We ran PBEsol+D3(BJ) on orthorhombic CsK2I2Br (Immm, no. 71) and found that its hole eff. mass (directional harmonic avg.) is 1.202 m_e.